A neutral S atom on Si's site in adatom-reconstructed clean Si(111)-2×2 (1.54 nm² cell) was studied in r2SCAN+rVV10 (remark: includes a rearrangement of the surface), where its mean length of the S atom's bonds to the host (in the top atomic layer (a site that bears an adatom)) equals 2.32 Å, its average S bond length to host neighbours at a threefold surface-layer site equals 2.30 angstrom, its average S–host bond length for S in the second atomic layer equals 2.33 angstrom, its average bond length between S in the third atomic layer and its host neighbors equals 2.37 angstrom and its mean bond length ⟨d(S–host)⟩ for S at a site in the 6th atomic layer equals 2.31 angstrom.